[DD-PBE0 on HSE06 geometries] gallium nitride, pair made of a gallium vacancy and substitutional aluminum on the gallium site, charge 0, spin 3/2, about Cs symmetry, nucleus: Ga with 4 N at 1.92 to 1.96 Å, 1.92 Å from the atom with the most spin, mean of 2 alike, the lower in isotropic coupling's size of 2 such (remark: the isotropic part lacks core polarization): ⁶⁹Ga isotropic hyperfine coupling = -29.3 MHz, b(⁶⁹Ga) (axial hf term, A∥ = a + 2b) = -0.42 MHz